{"compound": "tetragonal ZrDyLi2F8", "space_group": "I-4", "method": "r2SCAN meta-GGA", "total magnetic moment without the 4f contribution [μB per formula unit]": 1, "magnetization μ₀M without 4f moments [T]": 0.084}